Computed values

CuGa in Pnma was studied in r2SCAN, where its mean Bader atomic volume of copper equals 13.3 Å^3 and its mean Bader atomic volume of gallium equals 14.7 Å^3. Within r²SCAN+U+rVV10, KCu2MnCl6 in C2/c is found to have a mean Bader atomic volume of potassium of 19.7 Å^3, a mean Bader atomic volume of copper of 14.5 Å^3, a mean Bader atomic volume of manganese of 13.6 Å^3 and a mean Bader atomic volume of chlorine of 31.0 Å^3. Within r2SCAN, Y2HfAg in P4/mmm is found to have a mean Bader atomic volume of yttrium of 18.6 Å^3, a mean Bader atomic volume of hafnium of 34.6 Å^3 and a mean Bader atomic volume of silver of 29.1 Å^3. HfZrPdZn in P4mm was studied in r2SCAN, where its mean Bader atomic volume of hafnium equals 15.0 Å^3, its mean Bader atomic volume of zirconium equals 16.4 Å^3, its mean Bader atomic volume of palladium equals 22.6 Å^3 and its mean Bader atomic volume of zinc equals 19.1 Å^3. La3ZnSi2 in Pnma was studied in r2SCAN, where its mean Bader atomic volume of lanthanum equals 26.1 Å^3, its mean Bader atomic volume of zinc equals 20.0 Å^3 and its mean Bader atomic volume of silicon equals 30.8 Å^3. AgMn3(BO3)4 in R32 was studied in r²SCAN+U, where its mean Bader atomic volume of silver equals 16.1 Å^3, its mean Bader atomic volume of manganese equals 7.2 Å^3, its mean Bader atomic volume of boron equals 1.5 Å^3 and its mean Bader atomic volume of oxygen equals 12.4 Å^3. Mg5Au4In in P4/mmm was studied in r2SCAN, where its mean Bader atomic volume of magnesium equals 6.0 Å^3, its mean Bader atomic volume of gold equals 30.3 Å^3 and its mean Bader atomic volume of indium equals 34.5 Å^3. Y2NiSb in Pnma was studied in r2SCAN, where its mean Bader atomic volume of yttrium equals 18.2 Å^3, its mean Bader atomic volume of nickel equals 20.3 Å^3 and its mean Bader atomic volume of antimony equals 40.1 Å^3. Within r²SCAN+U, Na2FeTeO6 in R3 is found to have a mean Bader atomic volume of sodium of 8.2 Å^3, a mean Bader atomic volume of iron of 7.2 Å^3, a mean Bader atomic volume of tellurium of 8.7 Å^3 and a mean Bader atomic volume of oxygen of 15.0 Å^3. Within r2SCAN, YPt2Cu3 in Imm2 is found to have a mean Bader atomic volume of yttrium of 13.8 Å^3, a mean Bader atomic volume of platinum of 20.7 Å^3 and a mean Bader atomic volume of copper of 13.2 Å^3. Within r²SCAN+rVV10, LaY3Se4 in Pm-3m is found to have a mean Bader atomic volume of lanthanum of 21.3 Å^3, a mean Bader atomic volume of yttrium of 16.8 Å^3 and a mean Bader atomic volume of selenium of 31.8 Å^3. Within r2SCAN, Sc3MgN in Cm is found to have a mean Bader atomic volume of scandium of 17.9 Å^3. Within r2SCAN, Rh5Ga4Ge in P4/mmm is found to have a mean Bader atomic volume of rhodium of 16.1 Å^3, a mean Bader atomic volume of gallium of 10.9 Å^3 and a mean Bader atomic volume of germanium of 12.6 Å^3. Cs3Sc2NpSe6 in C2/m was studied in r²SCAN+rVV10, where its mean Bader atomic volume of cesium equals 35.8 Å^3, its mean Bader atomic volume of scandium equals 11.2 Å^3, its mean Bader atomic volume of neptunium equals 22.1 Å^3 and its mean Bader atomic volume of selenium equals 35.6 Å^3. Nb4ZnGa in P4/mcc was studied in r2SCAN, where its mean Bader atomic volume of niobium equals 17.2 Å^3, its mean Bader atomic volume of zinc equals 15.6 Å^3 and its mean Bader atomic volume of gallium equals 16.9 Å^3. Within r2SCAN, cubic Pb2MgWO6 is found to have a mean Bader atomic volume of lead of 19.2 Å^3, a mean Bader atomic volume of magnesium of 4.5 Å^3, a mean Bader atomic volume of tungsten of 8.3 Å^3 and a mean Bader atomic volume of oxygen of 12.6 Å^3.